CuCo (space group P-6m2), (11-20) surface plane, 4.9-Å-thick slab; RPBE; density of states within about 0.2 eV of the Fermi level 1.068 states/eV per atom; spin polarisation near the Fermi level -60.15 %; largest spin moment on one atom 1.858 μB